Simulation summary

With RPBE, we obtain for the Σ21 (4-21)[11-2] symmetric tilt grain boundary in CsCl-type NiAl (remark: not checked against measurements) a GB energy of 1.039 J m⁻².
Calculations on a free-standing 0.48 nm thick (111) film of Nb (Im-3m) (5 atomic layers, 300 K, current along [10-1]) with PBEsol on rescaled r²SCAN geometries (remark: not checked against measurements) yield a ballistic Landauer conductance per unit width at μ − E_F = -0.2 eV of 4.17 G₀/nm, a ballistic Landauer conductance per unit width at μ − E_F = -0.1 eV of 3.98 G₀/nm, a ballistic Landauer conductance per unit width at μ − E_F = +0.1 eV of 4.15 G₀/nm and a ballistic Landauer conductance per unit width at μ − E_F = +0.2 eV of 4.50 G₀/nm.
With transition-state theory on rev-vdW-DF2//r²SCAN+rVV10, we obtain for the reaction [C6H13S]* + HfCl4 → Cl* + [C6H13S]HfCl3 at a full inhibitor layer of hexanethiol (bound by HexSH + OH* → C6H13S* + H2O; 4.2 per nm²) on a-HfO2 slab with 6.7 surface OH per nm² (1.19 nm² periodic slab, gas held at 10 Pa) (remark: not checked against measurements; from a constrained structure, not a true saddle; in the adsorbed product the ligand only bridges to the surface; one patch of a glass that a learned potential made; other bonds change too; the top may be a constrained point on the way into the layer; with estimated vibrations) a log10 of the reverse rate constant in s⁻¹ at 250 °C of 7.1.
Calculations on Ge-H bond cleavage in GeH(SiH3)(OH)-H (SiGe cluster model) by aqueous HF (explicit solvation by 3 further H2O, 1 mol dm⁻³ etchant, by an associative mechanism) with B3LYP-D4/C-PCM (remark: this method missed its lab check; ωB97M-V's barriers for Ge and SiGe are far above those from measured etch rates) yield a ΔG at 25 °C from the lower to the upper of the two points defining the ωB97M-V barrier of 126.6 kJ mol⁻¹.
With r²SCAN-D4//PBE0-D3(BJ), we obtain for the gas-phase reaction SnCl3(OiPr) → SnCl3(OH) + propene (remark: not checked against measurements) a reaction enthalpy at 298 K of 69.8 kJ mol⁻¹.
With r²SCAN+rVV10, we obtain for Si2H6 adsorbate on a bare β-Ga2O3(010) slab (0.73 intact molecules per nm²) (remark: not checked against measurements; the surface is metastable, as it has a lower form; at best metastable, as a reacted form is lower in r2SCAN+rVV10) an energy of adsorption, negative when adsorption is favorable of -1.08 eV.
Calculations on tin incorporated on the selenium sublattice (SnSe) in gamma-InSe (lattice site of multiplicity 3 and Wyckoff letter a, bonded to 3 In, bond lengths averaging 2.65 Å) with r²SCAN+rVV10 with HSE06 band edges (remark: a charge may not be stable) yield a charge-state transition level (1−/2−) referenced to the VBM of 1.13 eV and a charge-state transition level (1−/2−) under the CBM of 0.03 eV.
With r²SCAN, we obtain for a Zn atom (bonded to 4 O; 3.87 Å from the defect) at interstitial H (charge -1; as a hydroxyl; nearest metals Zn at 2.4 Å, In at 2.4 Å, In at 2.8 Å, Zn at 3.0 Å and In at 3.0 Å) in non-crystalline In-Zn oxide of metal composition In:Zn = 1:2 (remark: not checked against measurements; a learned potential made the glass; it may ionize in a larger cell; metals trap two of the electrons, and in HSE06 such forms are almost never as stable as charge +1; without the cell's charged background, about 0.2 eV higher per unit of positive charge; with the core hole its sign may differ) an initial-state ΔBE(Zn 1s) vs. the Zn mean in the defect-free film of 0.08 eV and an initial-state ΔBE(Zn 1s) vs. the same atom without the defect of 0.05 eV.
With ωB97M-V//r²SCAN+rVV10, we obtain for GeH4 adsorbed on β-Si3N4(0001) with 6.0 OH and 6.0 NH per nm² (coverage 0.67 per nm², intact) (remark: not checked against measurements; the surface is metastable, as it has a lower form) an energy of adsorption, negative when adsorption is favorable of -0.31 eV.
With RPBE//rev-vdW-DF2, we obtain for the reaction of surface-bound MoNCl4 with one hydrogen adatom that leaves MoNCl3 and HCl adsorbed on the Mo/N-terminated (001) face of beta-phase Mo2N (remark: this method puts whole depositions too far uphill) a reaction energy relative to isolated adsorbed species, without coadsorbate interactions of 0.91 eV.
Calculations on an O vacancy in amorphous Ga-Zn oxide (Ga:Zn = 5:1) (Fermi level at the conduction band minimum, against ½O2) with r²SCAN (remark: a learned potential made the glass; not checked against measurements) yield a standard deviation across samples of the minimum formation energy plus long-range diffusion barrier, charge +2 of 0.23 eV.
With rev-vdW-DF2, we obtain for Si(CH3)2(OC(CH3)(CHC(CH3)(O))) adsorbed on Ru(0001) a r_max(Si–C), adsorbate-internal bonds of 1.92 Å.
With harmonic transition-state theory on RPBE//rev-vdW-DF2, we obtain for the reaction AlHI2* → AlHI* + I* on Al/Ir-terminated IrAl(110) (remark: a bond is so stretched that an adsorbate may be little more than its pieces; the barrier may be too low, as DFT didn't follow the whole path) a log10(k_f/s⁻¹) at 200 °C of 6.5, a log10(k_f/s⁻¹) at 300 °C of 7.5, a log10(k_f/s⁻¹) at 400 °C of 8.2 and a log10 of the reverse reaction rate per site in s⁻¹ at unit coverages and 300 °C of 3.6.
Calculations on gaseous POBr2 (name: dibromooxophosphorus) with PBE0-D3(BJ)//ωB97X-D3(BJ) (remark: not checked against measurements) yield a vertical IE of 9.74 eV, an adiabatic IE of 8.71 eV, an E(neutral) − E(anion) with both at the neutral equilibrium geometry of 2.76 eV, an adiabatic electron affinity (AEA) of 3.63 eV and a negative-ion vertical detachment energy of 4.20 eV.
Calculations on a Zn atom (bonded to 4 O at 1.93 to 2.07 Å) in amorphous In-Ga-Zn-O (In:Ga:Zn = 1:1:4) (pristine structure from quench run 4) with r²SCAN with semicore states (remark: such values missed their lab check; a learned potential made the glass) yield a C_Q (e²qQ/h) of ⁶⁷Zn of 23.4 MHz.
Calculations on the reaction Co(acac)3(g) + 1/2 Si2H6(g) → CoSi(s) + 9/4 CH3CHCHC(CH3)O(g) + 15/4 CO(g) + 3 H2(g) (acac: acetylacetonate) with r²SCAN+rVV10//rev-vdW-DF2 (remark: this method missed its lab check, putting depositions too far uphill) yield a reaction energy (electronic) of 6.25 eV, a ΔG at 200 °C with each gas at 1 bar of -0.04 eV, a ΔG at 300 °C with each gas at 1 bar of -1.19 eV and a ΔG at 400 °C with each gas at 1 bar of -2.33 eV.
Calculations on SiI3OC(CH3)(CHC(CH3)(O)) adsorbed on Ru/Si-terminated CsCl-type RuSi(110) with rev-vdW-DF2 (remark: a lower, chelated state may have been missed) yield a r_max(Si–I), adsorbate-internal bonds of 2.56 Å.
With GGA-PBEsol, we obtain for the tungsten interstitial (W_i) in baddeleyite (ZrO2) (at the global minimum of its migration energy profile) (remark: a rival form or path lies close; not checked against measurements) a lowest principal value of the force dipole tensor at defect charge q = +2, Fermi level at the top of the valence band (positive when it dilates the crystal) of 7.2 eV, an elastic dipole P_mid (intermediate eigenvalue, positive for outward expansion of the crystal), charge +2, E_F = VBM of 18.3 eV and a maximum principal elastic dipole, charge +2, E_F − E_VBM = 0 (positive for expansion) of 21.2 eV.
With PBEsol ΔSCF on r²SCAN+rVV10 geometries, we obtain for a surface Co atom (bonded to 12 Co; 2.0 Å below the surface's top heavy atom; one of 16 alike) of 1 ML H(fcc)/Co(0001) (remark: about the mean of a spin-split line) a ΔBE(Co 2p3/2) vs. the substrate peak of -0.01 eV.
Calculations on an isolated Cr⁰–Ir⁰ atom pair (lowest-energy state found, with respect to the isolated atoms) with scalar-relativistic Hartree-Fock (remark: not checked against measurements) yield a pair interaction energy at an interatomic distance of 0.3 Å of 10219.0 eV, a pair interaction energy at an interatomic distance of 0.35 Å of 6804.0 eV, a pair interaction energy at an interatomic distance of 0.4 Å of 4627.3 eV, a pair interaction energy at an interatomic distance of 0.45 Å of 3236.1 eV, a pair interaction energy at an interatomic distance of 0.5 Å of 2328.4 eV and a pair interaction energy at an interatomic distance of 0.6 Å of 1273.3 eV.
Calculations on a surface O atom (bonded to 2 Zn, and to Al of the adsorbate; 1.5 Å below the adsorbate-free surface's top heavy atom) beside the adsorbed product of the step AlMe2* → AlMe* + Me* (earlier: AlMe3 monomer dissociates at its bond to Me) on bare amorphous InGaZnO4 (coverage 0.86 per nm²) with r²SCAN on r²SCAN+rVV10 geometries (remark: one small patch, and a learned potential made the glass; the product may have lower forms) yield an O Bader charge (ground state) of -1.44 e and an atoms-in-molecules (AIM) charge on O with the core vacancy present and its charge counted of -0.86 e.
Calculations on gaseous NH2F⁺ (doublet, cation of: fluoroamine) with ωB97X-D3(BJ) yield a ZPE of 0.720 eV.
Calculations on the gas-phase reaction SiF2(CH3)2 → SiF2(CH2)(CH3) + H with r²SCAN+rVV10//PBE0-D3(BJ) (remark: not checked against measurements) yield a reaction enthalpy at 298 K of 409.9 kJ mol⁻¹.
Calculations on the reaction O-HfCl3* + Me2NNH2 → O-HfCl2(NHNMe2)* + HCl (co-reactant's ligand exchange; following O-H* + HfCl4 → O-HfCl3* + HCl; the grafted Hf is bonded to one O and one OH of the surface) on α-cristobalite SiO2(101) with 4.9 single silanols per nm² (1.63 nm² cell) with r²SCAN+rVV10 (remark: not checked against measurements) yield a reactant adsorption energy (negative if bound) of -1.22 eV, an energy of the separated products relative to the separated reactants of 0.20 eV, a reaction energy ΔE, separated reactants → adsorbed products (before desorption) of -0.21 eV and an E_des (product) of 0.42 eV.
Calculations on an Al atom (bonded to 5 O at 1.79 to 1.91 Å; 5.3 Å into the amorphous Al2O3 from the interface) in a stack of Al2O3/InAs(001) stack (In-terminated substrate) with HSE06 ΔSCF (remark: atoms' shifts narrowly missed their lab check; one small model of the interface; the frozen core made Al's shifts 12% off in test molecules) yield an Al 2p binding energy shift relative to the average inside the amorphous Al2O3 of 0.08 eV.
With scalar-relativistic r²SCAN, we obtain for an isolated system of two neutral copper atoms (lowest electronic state identified) a HOMO eigenvalue at an interatomic distance of 2 Å of -4.58 eV.
Calculations on the reaction SiH3* → SiH2* + H* (decomposition of an adsorbed fragment; the group's H moves to a surface Si atom that is three or more bonds from its site, and its Si atom bonds to a surface Ge atom that is two bonds from its site) at the two atoms of one dimer (Si-SiH3 and Si-H) on otherwise uncovered Si0.5Ge0.5(001)-2×1, commensurate with the silicon lattice at −2.0% strain (2.36 nm² slab cell) with transition-state theory on rev-vdW-DF2//r²SCAN+rVV10 (remark: r2SCAN+rVV10 missed its lab check on barriers; a spin crossing wasn't calculated; a state with two lone dangling bonds may have a lower, spin-polarized form; a structure isn't fully relaxed; one random arrangement of the alloy; the reference surface relaxed to a lower form) yield a log10 of the rate constant in s⁻¹ at 400 °C of 4.3, a log10 of the rate constant in s⁻¹ at 600 °C of 6.2, a log10 of the rate constant in s⁻¹ at 800 °C of 7.4 and a log10 of the rate constant in s⁻¹ at 1000 °C of 8.3.
Calculations on the gas-phase dissociative electron attachment e⁻ + Nb(NtBu)(NEt2) → Nb(NEt2) + NtBu⁻ with B2GP-PLYP-D3(BJ)//ωB97X-D3(BJ) (remark: not checked against measurements; a ground state's spin is unsure) yield an E_th (thermochemical, 0 K) of 5.25 eV.
With binary-encounter-Bethe (BEB) theory on Hartree-Fock orbitals with an ωB97M-V threshold, we obtain for gaseous SbH2(SMe) (name: dihydrido(methanethiolato)antimony) (remark: not checked against measurements) a total electron-impact ionization cross section at 70 eV of 12.2 Å², a total electron-impact ionization cross section at 100 eV of 11.3 Å², a total electron-impact ionization cross section at 200 eV of 8.38 Å², a total electron-impact ionization cross section at 500 eV of 4.66 Å² and a total electron-impact ionization cross section at 1000 eV of 2.76 Å².
Calculations on loss of one H atom from adsorbed (CH3)3CNH to the surface, forming (CH3)3CN* and H*, on Si-terminated WSi2(112) in the tetragonal phase with harmonic transition-state theory on rev-vdW-DF2 (remark: this method missed its lab check on barriers) yield a log10(k_f/s⁻¹) at 200 °C of -1.8, a log10(k_f/s⁻¹) at 300 °C of 0.7, a log10(k_f/s⁻¹) at 400 °C of 2.4 and a log10 of the reverse reaction rate per site in s⁻¹ at unit coverages and 300 °C of -0.4.
With harmonic transition-state theory on rev-vdW-DF2, we obtain for loss of one F atom from adsorbed SiFCH3 to the surface, forming SiCH3* and F*, on Si-terminated MoSi2(112) in the tetragonal phase (remark: this method missed its lab check on barriers) a log10(k_f/s⁻¹) at 200 °C of 5.5, a log10(k_f/s⁻¹) at 300 °C of 6.8 and a log10(k_f/s⁻¹) at 400 °C of 7.6.
With TASK on r²SCAN geometries, we obtain for GaAs (space group F-43m) doped with 3.4×10²⁰ cm⁻³ Sn occupying 1.56% of the Ga sublattice (non-SOC calculation, ordered array of neutral impurities, host at its undoped r2SCAN lattice constants) (remark: the same calculation in HSE06 missed its lab check) an increase in the optical gap ΔE_g,opt (undoped host, rigid bands, equal electron density) of 0.592 eV, a m*_opt (undoped host, rigid bands, same electron concentration) of 0.189 m₀ and an unscreened free-carrier plasma energy from rigid filling of the undoped host's conduction bands to the same electron concentration of 1.58 eV.